Calculated properties

1. Au3InBi (P3m1): SevenNet-l3i5 (machine-learned potential) V/N 23.6 Å³ per atom